Simulation summary

Within DFT-HSE06, monoclinic Fe2AsS3 (space group Pm) is found to have a computed band gap of 0.07 eV.
Within DFT-HSE06, monoclinic Rb2KInBr4 (space group P2/m) is found to have a computed band gap of 3.83 eV.